At the B2GP-PLYP-D3(BJ)//ωB97X-D3(BJ) level, gaseous GeCl2(NEtMe) (name: dichloro(ethylmethylamido)germanium) (remark: not checked against measurements; the ion is at best metastable) shows an AIE of 7.22 eV.
According to ωB97M-V//ωB97X-D3(BJ), gaseous YClI (name: chloroiodoyttrium) (remark: not checked against measurements) has an AIE of 6.52 eV.
At the r2SCAN-D4//ωB97X-D3(BJ) level, gaseous AlMe2F (name: fluorodimethylaluminium) shows an AIE of 9.36 eV.
According to r2SCAN-D4//ωB97X-D3(BJ), gaseous CF3CH=CHF (name: (E)-1,3,3,3-tetrafluoropropene) has an AIE of 10.52 eV.
According to ωB97M-V//ωB97X-D3(BJ), gaseous GeOI2 (name: diiodooxogermanium) (remark: not checked against measurements) has an AIE of 9.47 eV and an electron affinity E(optimized neutral) − E(optimized anion) of 2.77 eV.
According to CCSD(T)//ωB97X-D3(BJ), gaseous nBuOH (name: 1-butanol) (remark: not checked against measurements) has an IE_ad (rearranged cation structure) of 9.51 eV.
According to B2GP-PLYP-D3(BJ)//ωB97X-D3(BJ), gaseous Ge(NMe2)2 (name: bis(dimethylamido)germanium) (remark: not checked against measurements) has an AIE of 7.32 eV, an electron affinity E(optimized neutral) − E(optimized anion) of 0.00 eV and a VDE (anion) of 0.40 eV.
According to ωB97M-V//ωB97X-D3(BJ), gaseous YCl(NEtMe) (name: chloro(ethylmethylamido)yttrium) (remark: not checked against measurements) has an IE_ad (rearranged cation structure) of 5.52 eV.
At the ωB97M-V//ωB97X-D3(BJ) level, gaseous Ir(CO)(PH3) (name: carbonyl(phosphine)iridium) (remark: not checked against measurements; includes a large, rough spin-orbit shift) shows an AIE of 7.69 eV.
According to B2GP-PLYP-D3(BJ)//ωB97X-D3(BJ), gaseous CrOCl4 (name: tetrachlorooxochromium) (remark: not checked against measurements; the double hybrid and the other functionals disagree; spin-contaminated) has an IE_ad (rearranged cation structure) of 10.32 eV.
According to ωB97M-V//ωB97X-D3(BJ), gaseous CFClI2 (name: chlorofluorodiiodomethane) (remark: not checked against measurements) has an IE_ad (rearranged cation structure) of 9.36 eV, a vertical first electron affinity of 0.80 eV, an electron affinity E(optimized neutral) − E(optimized anion) of 1.70 eV and a VDE (anion) of 2.71 eV.
According to CCSD(T)//ωB97X-D3(BJ), gaseous Rh(CO)(NO) (name: carbonyl(nitrosyl)rhodium) (remark: not checked against measurements; a large triples correction; spin-contaminated) has an AIE of 8.68 eV.
At the PBE0-D3(BJ)//ωB97X-D3(BJ) level, gaseous CdBr2 (name: cadmium dibromide) (remark: not checked against measurements) shows an AIE of 10.25 eV, a vertical first electron affinity of 0.75 eV, an electron affinity E(optimized neutral) − E(optimized anion) of 1.59 eV and a VDE (anion) of 2.57 eV.
At the CCSD(T)//ωB97X-D3(BJ) level, gaseous AuBr2 (name: gold dibromide) (remark: not checked against measurements; includes a large, rough spin-orbit shift; a ground state's spin is unsure; the ion may have a lower form) shows an IE_ad (rearranged cation structure) of 10.12 eV.
According to ωB97M-V//ωB97X-D3(BJ), gaseous YCl3(AsH3) (name: (arsine)trichloroyttrium) (remark: not checked against measurements) has an AIE of 9.64 eV, a vertical first electron affinity of 0.28 eV, an electron affinity E(optimized neutral) − E(optimized anion) of 0.95 eV and a VDE (anion) of 1.34 eV.
According to B2GP-PLYP-D3(BJ)//ωB97X-D3(BJ), gaseous GaHBr2 (name: dibromohydridogallium) (remark: not checked against measurements) has an AIE of 10.12 eV, a vertical first electron affinity of 0.19 eV, an electron affinity E(optimized neutral) − E(optimized anion) of 1.36 eV and a VDE (anion) of 2.51 eV.
According to PBE0-D3(BJ)//ωB97X-D3(BJ), gaseous Os(OH)2 (name: dihydroxoosmium) (remark: not checked against measurements; a ground state's spin is unsure) has an AIE of 8.11 eV.
According to CCSD(T)//ωB97X-D3(BJ), gaseous OsO4 (name: osmium tetroxide) (remark: not checked against measurements; spin-contaminated) has an AIE of 12.49 eV.
At the PBE0-D3(BJ)//ωB97X-D3(BJ) level, gaseous AlHBr (name: bromohydridoaluminium) shows an AIE of 7.42 eV.
According to ωB97M-V//ωB97X-D3(BJ), gaseous CF2CFCF2 (name: pentafluoroallyl radical) has an AIE of 7.74 eV and an electron affinity E(optimized neutral) − E(optimized anion) of 1.43 eV.
At the PBE0-D3(BJ)//ωB97X-D3(BJ) level, gaseous TiCl3 (name: titanium trichloride) (remark: not checked against measurements) shows an AIE of 8.98 eV, a vertical first electron affinity of 1.63 eV, an electron affinity E(optimized neutral) − E(optimized anion) of 2.04 eV and a VDE (anion) of 2.53 eV.
At the ωB97M-V//ωB97X-D3(BJ) level, gaseous Co(CNMe) (name: (methyl isocyanide)cobalt) (remark: not checked against measurements; spin-contaminated) shows an AIE of 5.48 eV.
At the PBE0-D3(BJ)//ωB97X-D3(BJ) level, gaseous NbO2 (name: niobium dioxide) shows an AIE of 7.89 eV.
According to CCSD(T)//ωB97X-D3(BJ), gaseous RuOCl (name: chlorooxoruthenium) (remark: not checked against measurements; a ground state's spin is unsure) has an AIE of 8.93 eV, a vertical first electron affinity of 2.07 eV and an electron affinity E(optimized neutral) − E(optimized anion) of 2.49 eV.
At the ωB97M-V//ωB97X-D3(BJ) level, gaseous WOCl4(SMe2) (name: tetrachloro(dimethyl sulfide)oxotungsten) (remark: not checked against measurements; DFT may falsely share the charge between the ion's pieces) shows an adiabatic ionization energy (cation is a weakly bound complex of fragments) of 8.82 eV.
At the ωB97M-V//ωB97X-D3(BJ) level, gaseous Fe(CO)2(CNMe) (name: dicarbonyl(methyl isocyanide)iron) (remark: not checked against measurements; a ground state's spin is unsure) shows an AIE of 5.70 eV.
At the PBE0-D3(BJ)//ωB97X-D3(BJ) level, gaseous OsO (name: osmium monoxide) (remark: not checked against measurements; a ground state's spin is unsure; lacks the spin-orbit correction) shows an AIE of 8.65 eV, a vertical first electron affinity of 1.53 eV and an electron affinity E(optimized neutral) − E(optimized anion) of 2.04 eV.
At the ωB97M-V//ωB97X-D3(BJ) level, gaseous SbO2 (name: antimony dioxide) (remark: not checked against measurements; a ground state's spin is unsure) shows an AIE of 10.04 eV.
According to r2SCAN-D4//ωB97X-D3(BJ), gaseous NF3 (name: nitrogen trifluoride) (remark: not checked against measurements) has an AIE of 12.22 eV, an EA_ad (anion greatly elongated) of 1.49 eV and an anion vertical detachment energy (anion greatly stretched) of 3.29 eV.
According to CCSD(T)//ωB97X-D3(BJ), gaseous ReO2 (name: rhenium dioxide) (remark: not checked against measurements; a ground state's spin is unsure) has an AIE of 9.18 eV.
According to B2GP-PLYP-D3(BJ)//ωB97X-D3(BJ), gaseous ScCl (name: scandium monochloride) (remark: not checked against measurements; a ground state's spin is unsure) has an AIE of 6.51 eV, a vertical first electron affinity of 0.98 eV and an electron affinity E(optimized neutral) − E(optimized anion) of 1.12 eV.
According to CCSD(T)//ωB97X-D3(BJ), gaseous RuO3 (name: ruthenium trioxide) (remark: not checked against measurements; spin-contaminated) has an AIE of 10.96 eV.